HSE06 hybrid DFT run on diamond-cubic Ge (Fd-3m), N on Ge's site, at the measured lattice, charge +1, Td symmetry, local vibrational mode: the only one, 3-fold degenerate finished: harmonic mode frequency ω (64-site supercell, Brillouin zone sampled at one point) = 417 cm⁻¹
HSE06 at r²SCAN's lattice run on silicon, Te_Si-O_i, charge +2, C1 but nearly Cs symmetry, local vibrational mode: the highest of 2, an asymmetric Si-O-Si stretch finished: harmonic mode frequency ω (64-site supercell, Brillouin zone sampled at one point) = 1140 cm⁻¹
r2SCAN meta-GGA run on ordered Hf0.5Zr0.5O2 (Pc), Si_Hf-Vac_Zr, polar orthorhombic phase, Hf and Zr in alternate (001) planes, charge -4, C1 symmetry, local vibrational mode: the 2nd highest of 4, mainly a stretch of O-Si (remark: its lab check passed, but had no case like this) finished: wave number within the harmonic approximation = 897 cm⁻¹, ω_harm (defect ²⁸Si → ³⁰Si) = 888 cm⁻¹, harmonic frequency ω with an O atom 1.63 Å away from the defect's Si labeled as ¹⁸O instead of ¹⁶O = 873 cm⁻¹
DFT (PBEsol) run on hydroxylated (0001) surface of α-Al2O3 at a bridging OH coverage of 15.3 nm⁻², band of the antisymmetric deformation of CH3 bonded to C (mixed with the antisymmetric deformation of CH3 bonded to O; 4 modes per cell) at the reacting site after the step O-H* + Hf(MeCp)2Me(OMe) → O-Hf(MeCp)2(OMe)* + CH4, A_cell = 1.4 nm² (remark: such values missed their lab check in r2SCAN+rVV10; the product may have lower forms) finished: intensity-weighted band center in the harmonic approximation = 1415 cm⁻¹
HSE06 at r²SCAN's lattice run on gallium(III) nitride, Sc_Ga-H_i, charge +1, Cs symmetry, local vibrational mode: the highest of 5, mainly a stretch of N-H finished: wave number within the harmonic approximation = 3372 cm⁻¹
HSE06 at r²SCAN's lattice run on rhombohedral perovskite LAO, Vac_O-H_i, charge +1, C2 symmetry, local vibrational mode: the highest of 3 (remark: the H fills the vacancy; rough, as the stretch pulls hard on its neighbours) finished: harmonic mode frequency ω (80-site supercell, Brillouin zone sampled at one point) = 1149 cm⁻¹
RPBE at r²SCAN's lattice run on monoclinic hafnia (P21/c), Si_Hf-N_i, charge +3, C1 symmetry, local vibrational mode: the 2nd highest of 4 (remark: its lab check passed, but had no case like this) finished: wave number within the harmonic approximation = 855 cm⁻¹
r2SCAN meta-GGA run on hexagonal La2O3 (P-3m1), interstitial H, charge +1, Cs symmetry, local vibrational mode: the highest of 3, mainly a stretch of O-H (remark: the structure may be metastable in r2SCAN; rough, as the stretch pulls hard on its neighbours) finished: wave number within the harmonic approximation = 3512 cm⁻¹, harmonic vibrational frequency of the deuterated defect (H → D) = 2560 cm⁻¹, harmonic frequency ω with an O atom 0.97 Å away from the defect's H labeled as ¹⁸O instead of ¹⁶O = 3500 cm⁻¹
r²SCAN+rVV10 run on AlN(10-10) with 1 ML NH2 atop surface Al and 1 ML H atop surface N (one per site), band of the twist of CH2 bonded to C and N (3 modes per cell) at the reacting site after the step N-H* + Hf(NEtMe)4 → N-Hf(NEtMe)3* + HNEtMe, A_cell = 0.9 nm² (remark: noisy force constants; the product may have lower forms) finished: intensity-weighted band center in the harmonic approximation = 1325 cm⁻¹
r²SCAN+rVV10 run on a-SiO2 surface at a coverage of 4.1 OH/nm², band of the bend of OH bonded to Si (mixed with the Si-O stretch of OH bonded to Si; motion of the slab's own bonds; the 3rd highest in wavenumber of 3 such; one mode per cell) at the reacting site before the step O-H* + O-SiMe2(NMe2)* → (O)2SiMe2* + HNMe2 (earlier: SiMe2(NMe2)2 binds at O-H and loses NMe2 as HNMe2), A_cell = 1.5 nm² (remark: such values missed their lab check in r2SCAN+rVV10; one small patch, and a learned potential made the glass) finished: wave number (harmonic) = 1046 cm⁻¹
r2SCAN meta-GGA run on 4H-SiC (P63mc), Si on C's site next to interstitial O, 4H polytype, charge +2, C1 symmetry, local vibrational mode: the 3rd highest of 5, in a phonon gap (remark: its lab check passed, but had no case like this) finished: wave number within the harmonic approximation = 704 cm⁻¹, harmonic LVM frequency with the defect's ¹⁶O replaced by ¹⁸O = 703 cm⁻¹, ω_harm (defect ²⁸Si → ³⁰Si) = 700 cm⁻¹
HSE06 at r²SCAN's lattice run on cubic indium(III) oxide, point defect P_In, charge +2, C2 symmetry, local vibrational mode: the 2nd highest of 4 (remark: its lab check passed, but had no case like this) finished: wave number within the harmonic approximation = 916 cm⁻¹
DFT (PBEsol) run on β-Si3N4(0001) with 6.0 NH2/nm² and 6.0 NH/nm², band of the N-H stretch of hydrogen-bonded NH bonded to two Si (mixed with the N-H stretch of weakly hydrogen-bonded NH bonded to two Si; one mode per cell) at the reacting site after the step Mo(CO)6 → Mo(CO)5* + CO, A_cell = 1.5 nm² (remark: such values missed their lab check in r2SCAN+rVV10; the product may have lower forms) finished: wave number (harmonic) = 3249 cm⁻¹
r²SCAN+rVV10 run on bare Cu(111), gain peak (mostly the bend of NH bonded to C and two Cu) in the infrared difference spectrum (after less before, reacting groups only, field normal to the surface, 20 cm-1 line width) of the step aniline → NHPh* + H* (aniline dissociates at a bond to H), 0.9 nm² cell (remark: such values missed their lab check in r2SCAN+rVV10; the product may have lower forms) finished: wave number (harmonic) = 1207 cm⁻¹
ωB97X-D3(BJ) run on gaseous RhHCl, name: chlorohydridorhodium finished: mode 1 harmonic frequency (3 modes sorted low to high) = 398 cm⁻¹, mode 2 harmonic frequency (3 modes sorted low to high) = 552 cm⁻¹, mode 3 harmonic frequency (3 modes sorted low to high) = 2286 cm⁻¹
RPBE at r²SCAN's lattice run on rutile germania, Si_Ge-Vac_Ge, charge -4, C1 but nearly Cs symmetry, local vibrational mode: the only one, mostly of atoms other than the defect's Si (remark: its lab check passed, but had no case like this) finished: wave number within the harmonic approximation = 959 cm⁻¹
r2SCAN meta-GGA run on 2H-tungsten disulphide, H_i-H_i, 2H polytype, at the measured lattice, charge 0, C2h symmetry, local vibrational mode: the highest of 5, mainly a stretch of H-H finished: wave number within the harmonic approximation = 4147 cm⁻¹, harmonic vibrational frequency of the doubly deuterated defect (both H → D) = 2933 cm⁻¹
r2SCAN meta-GGA run on diamond (carbon), point defect H_i, charge +1, C1 but nearly C2 symmetry, local vibrational mode: the 2nd highest of 2 finished: wave number within the harmonic approximation = 1883 cm⁻¹, harmonic mode frequency ω (96-site supercell, Brillouin zone sampled at one point) = 1852 cm⁻¹, harmonic vibrational frequency of the deuterated defect (H → D) = 1531 cm⁻¹
r²SCAN+rVV10 run on clean AlAs(110), gain peak (mostly the antisymmetric C-H stretch of CH3 bonded to C; the 2nd highest in wavenumber of 3 such) in the infrared difference spectrum (after less before, reacting groups only, field normal to the surface, 20 cm-1 line width) of the step AsH2C(CH3)3(g) → AsHC(CH3)3* + H* (at two bonded surface atoms (bare Al and bare As)), A_cell = 1.4 nm² (remark: the product may have lower forms) finished: wave number (harmonic) = 3061 cm⁻¹
r2SCAN meta-GGA run on indium(III) phosphide, P_In-Si_In, charge +1, Cs symmetry, local vibrational mode: the 2nd highest of 10 found about its light atoms (remark: the defect has a further local mode, which wasn't calculated; further local modes may be missing) finished: wave number within the harmonic approximation = 417 cm⁻¹, harmonic mode frequency ω (64-site supercell, Brillouin zone sampled at one point) = 418 cm⁻¹, ω_harm (defect ²⁸Si → ³⁰Si) = 410 cm⁻¹